Computed values

crystal & space group & system & method & remark & result \\
\hline
the reaction Rh(C2H5)F5* + H* → RhF5* + C2H6* on Rh(111) & - & - & RPBE//rev-vdW-DF2 & only an estimate, as no saddle converged & activation barrier from reactants adsorbed at infinite separation 1.68 eV \\
bare Ge(100), with buckled dimers (p(2×2)) & - & etch step (*Ge)2(*GeF)GeF → the surface without it + GeF2(g) (GeF2 leaving, with its neighbour's F; once the site has reacted with 1 F2), 1.28 nm² cell & HSE06-D3(BJ)//r2SCAN+rVV10 & r2SCAN+rVV10 missed its lab check on barriers; a lower path may exist; a structure isn't fully relaxed; for the first to leave a perfect terrace; it's only for a move to another site; its electronic state is in doubt; the saddle may be that of another motion & ΔE‡ 2.36 eV; reverse activation energy from an intermediate 0.38 eV \\
one Ta atom on free-standing monolayer 1H-TaS2 with O in place of one S of the upper face & - & where it lands from below & rev-vdW-DF2 & the same calculation in r2SCAN+rVV10 missed its lab check & out-of-plane position relative to the sheet centre plane -1.85 angstrom \\
P42/nmc-phase Hf$_{0.5}$Zr$_{0.5}$O$_2$ whose cation sites are 6.25% Y and whose O sites are 1.56% vacant, the vacancies compensating the dopant & - & clamped to the polar phase's (111) plane at +3% biaxial strain, in its own lowest orientation, one quasi-random Hf15Zr15Y2O63 cell & LDA & the same calculation in r2SCAN+rVV10 missed its lab check; the tetragonal cell is distorted, and is tetragonal only on average & ΔE vs. polar Pca21 film -18.7 meV per formula unit \\
Si–Si bond rupture on H₂O attack in aqueous medium (silicon represented by the cluster SiH(SiH$_3$)$_2$–SiH$_3$) & - & 3 further explicit waters, in pure water, direct path with no adduct & LC-ωPBE-D3(BJ)/SMD//B3LYP-D4 & this method missed its lab check & Gibbs free energy of the reactant complex relative to the separated reactants at 25 °C 20.6 kJ mol⁻¹; G(TS1) − G(separated reactants) for Si–O formation, Si–Si cleavage and H transfer at 25 °C 153.4 kJ mol⁻¹; ΔG(INT) relative to isolated reactants (bond cleaved, new group on central atom, T = 25 °C) 143.1 kJ mol⁻¹; Gibbs energy ΔG of the post-reactive complex relative to the reactants at infinite separation (25 °C) -22.0 kJ mol⁻¹ \\
(100) silicon with a 2×1 dimer reconstruction and every dimer atom singly H-terminated & - & etch step (*Si)2(*SiH)Si(NH2) + H2O(g) → (*Si)2Si(NH2)(OH) + *SiH2 (H2O breaking the Si-Si dimer bond), 1.18 nm² cell & HSE06-D3(BJ)//r2SCAN+rVV10 & its k-points omit Γ, so the gap may be too wide & computed gap between the highest occupied and lowest unoccupied levels of the thin slab before reaction, including surface states 2.10 eV; slab HOMO energy vs. vacuum before the reaction step -5.23 eV; slab LUMO energy vs. vacuum before the reaction step -3.12 eV; computed E$_{gap}$ (thin slab, incl. surface states, TS) 2.12 eV; computed E$_g$ of the thin slab with adsorbed products, surface states included 2.15 eV \\
gaseous Li(dmae) & - & name: (2-dimethylaminoethoxo)lithium & r2SCAN-D4//ωB97X-D3(BJ) & not checked against measurements & first vertical ionization energy 7.48 eV; AIE 7.13 eV \\
pristine NiSi(010) in the Pnma setting with b as the smallest lattice parameter & - & N atom (bonded to 2 C and Si, and to Si of the surface) of intact adsorbed SiH(NMe2)3, coverage 0.89 per nm² & r2SCAN ΔSCF on r2SCAN+rVV10 geometries & not checked against measurements; the thin slab distorts; the surface is metastable, as it has a lower form; at best metastable, as a reacted form is lower & E$_B$(N 1s) + Φ(adsorbate-free surface) − E$_B$(N 1s, N bonded to 2 C and Si in gas-phase SiH(NMe2)3) 0.77 eV; initial-state part of the N 1s shift (relative to N bonded to 2 C and Si in gaseous SiH(NMe2)3, after adding the adsorbate-free surface's work function) 3.29 eV; final-state (screening) part of the N 1s shift (relative to N bonded to 2 C and Si in gaseous SiH(NMe2)3, after adding the adsorbate-free surface's work function) -2.52 eV \\
the aqueous cleavage of the Si-Sn bond of SiH2(OH)-SnH3 (a cluster model of SiGeSn) by HF & - & 3 further explicit waters, etchant at 1 mol/L, an alternative to the lowest path found, direct path with no adduct & PBE0-D3(BJ)/SMD//B3LYP-D4 & this method missed its lab check & Δ‡G at 25 °C (greatest increase from the reactants or any preceding local minimum) 59.5 kJ mol⁻¹ \\
dissociation of adsorbed CH$_3$N(CH$_3$)CH$_2$CHN(CH$_2$)CH$_3$ into CH$_3$N(CH$_3$)CH$_2$CN(CH$_2$)CH$_3$* and H* on Si-terminated NiSi$_2$(111) & - & - & RPBE//rev-vdW-DF2 & not checked against measurements & reaction energy E$_{rxn}$, non-interacting separate adsorbates 0.17 eV \\
clean Cu(111) surface & - & reaction CHO2* → H* + CO2 at a full inhibitor layer of HCOOH (bound by HCOOH → CHO2* + ½ H2; 6.7 per nm²), 1.48 nm² cell & r2SCAN+rVV10 & this method missed its lab check on layers' densities and losses; a higher saddle may lie on the way; other bonds change too & activation energy (E$_{act}$) 0.96 eV \\
amorphous SiO$_2$ surface with an OH density of 4.1 nm⁻² & - & reaction O-H* + Ru(EtCp)(dmpd) → O-Ru(EtCp)* + Hdmpd (Ru(EtCp)(dmpd) = (2,4-dimethylpentadienyl)(ethylcyclopentadienyl)ruthenium) at a full inhibitor layer of trimethoxy(propyl)silane (bound by Si(nPr)(OMe)3 + H* → SiC5H13O2* + CH4O; 2.8 per nm²), 1.45 nm² cell, gas at 10 Pa & transition-state theory on rev-vdW-DF2//r2SCAN+rVV10 & not checked against measurements; from a constrained structure, not a true saddle; one patch of a glass that a learned potential made; the final products' energy is unknown; the slab has a lower form; with estimated vibrations & log10(net TOF / s⁻¹) at 150 °C, without competing reactions -45.8; log10(net TOF / s⁻¹) at 250 °C, without competing reactions -37.4; log10(net TOF / s⁻¹) at 350 °C, without competing reactions -31.6 \\
oxygen vacancy in an O-rich W(110)/m-HfO$_2$(010)/W(110) stack (5.6 additional O per nm²) & - & 1.9 Å from the electrode's outer plane at interface 2, at a site bonded to 2 Hf + 1 W, 9.4×10¹³ per cm² & r2SCAN & one site in one model; only its sign was checked against measurements & ΔΦ$_B$,n (> 0 when the effective work function increases) -0.09 eV \\
cubic W & Im$\bar{3}$m, #229 & Mn_W at the 1/2⟨111⟩ edge dislocation, Burgers vector 1/2⟨111⟩, line along ⟨112⟩, glide plane (110), one defect per 7.7 Å of line & RPBE on PBEsol geometries & the same calculation in r2SCAN missed its lab check & dislocation binding energy E$_b$ (E$_b$ > 0 means attraction) 1.12 eV \\
the reaction 21/4 RhSi(s) + RhF6(g) → 5/4 Rh5Si3(s) + 3/2 SiF4(g) & - & - & optB88-vdW//rev-vdW-DF2 & this method missed its lab check, putting depositions too far uphill & electronic reaction energy ΔE$_r$ -13.75 eV; Gibbs reaction energy at 200 °C, all gases at 1 bar each -14.18 eV; Gibbs reaction energy at 300 °C, all gases at 1 bar each -14.28 eV; Gibbs reaction energy at 400 °C, all gases at 1 bar each -14.37 eV \\
aqueous conversion of [Zn(C4H5O6)(H2O)4]⁺ (octahedral, singlet, ligand bound by 1 alcohol OH and 1 carboxyl O, protonated at alcohol O, carboxyl O and coordinated alcohol O) to [Zn(C4H5O6)(H2O)5]⁺ (octahedral, singlet, ligand bound by 1 carboxyl O, protonated at alcohol O ×2 and carboxyl O) & - & balanced by liquid water; ligand, in any protonation state: L-tartrate & r2SCAN-D4/SMD//B3LYP-D4 with no outer waters & not checked against measurements & Gibbs energy change under standard-state conditions at 25 °C 2.6 kJ mol⁻¹ \\
unsupported 8-cation-layer slab model of the (0001) surface of α-Al$_2$O$_3$ (corundum, R$\bar{3}$c) & - & indexed on a 4.8 × 4.8 × 13.0 Å cell, with 1 H2O taken up on each face per 20 Å² cell & r2SCAN+rVV10 & not checked against measurements & average bond length in cation layer 1 from the surface (averaged over both surfaces) 1.820 angstrom; average bond length in cation layer 2 from the surface (averaged over both surfaces) 1.898 angstrom; average bond length in cation layer 3 from the surface (averaged over both surfaces) 1.899 angstrom; average bond length in cation layer 4 from the surface (averaged over both surfaces) 1.898 angstrom \\
solid Zn(C8H11N2)(Et) (C8H11N2 has SMILES CC(C)N=Cc1ccc[n-]1) & - & molecular crystal, space group P21/c, 4 formula units per primitive cell & r2SCAN-D4//rev-vdW-DF2 & the same calculation in rev-vdW-DF2 missed its lab check on differences between like compounds & magnitude of the static lattice energy (vibrations neglected) 105.5 kJ mol⁻¹; ΔH$_{subl}$ at 298 K (est., static energy less 2RT) 100.5 kJ mol⁻¹; D4 term of the sublimation energy excluding zero-point and thermal effects 57.9 kJ mol⁻¹ \\
Pca2_1 Hf$_{0.5}$Zr$_{0.5}$O$_2$:(La,Al) with 3.12% La and 3.12% Al on the cation sublattice and 1.56% charge-compensating V_O on the O sublattice & - & stress-free, one quasi-random Hf15Zr15LaAlO63 cell, uniform polarization reversal through the tetragonal structure & r2SCAN+rVV10 & the tetragonal structure is distorted & mean displacement of the anion sublattice relative to the cation sublattice 0.516 angstrom; average dynamical charge per anion along the switching path -1.96 e \\
a-In–Ga–Zn–O with cation ratio In:Ga:Zn = 3:1:1 & - & O atom (bonded to 2 In and 1 Ga; 3.20 Å from the defect) at interstitial H (charge -1; as a hydroxyl; nearest metals In at 2.7 Å, In at 2.8 Å, In at 2.9 Å, Ga at 2.9 Å and Zn at 3.1 Å) & r2SCAN & such values missed their lab check; a learned potential made the glass; it may ionize in a larger cell; metals trap two of the electrons, and in HSE06 such forms are almost never as stable as charge +1; includes a lasting rearrangement of the glass & ¹⁷O NMR quadrupolar coupling parameter C_Q 3.67 MHz; quadrupolar asymmetry parameter η$_Q$ 0.83 \\
wurtzite ZnO with 16.7% Li and 16.7% Al on the cation sublattice & - & stress-free, one quasi-random Zn32Li8Al8O48 cell & HSE06 & not checked against measurements & static dielectric tensor component ε$_{11}$ = ε$_{22}$ at constant strain (3 ∥ c) 8.30; ε$_{33}$^S (static) 9.11 \\
S at the [1$\bar{1}$0]-tilt Σ11 (113) symmetric grain boundary in fcc Ir & - & 1.17 solute atoms per nm² & r2SCAN & this method missed its lab check & most negative segregation energy among the sites, from the most stable site in bulk Ir (negative = attractive) -0.90 eV \\
trigonal Ta$_2$C & P$\bar{3}$m1, #164 & interstitial aluminum atom & PBEsol on r2SCAN geometries & not checked against measurements & heat of solution of Al from bulk aluminum 5.12 eV \\
clean Ru(0001) surface & - & reaction Hf(MeCp)2Me(OMe) → C14H19HfO* + H* (by C-H scission; Hf(MeCp)2Me(OMe) = methoxo(methyl)bis(methylcyclopentadienyl)hafnium) at a full inhibitor layer of acetylacetone (enol) (bound by Hacac → C5H7O2* + ½ H2; 2.5 per nm²), 1.57 nm² cell & optB88-vdW//r2SCAN+rVV10 & not checked against measurements & transition-state level, with the zero of energy at the separated reactants 0.78 eV; barrier height measured from the adsorbed state 1.98 eV; increase in TS energy caused by the inhibitor, relative to the uninhibited surface, each at its best site 2.35 eV; reaction energy before product desorption, relative to the separated reactants 0.51 eV \\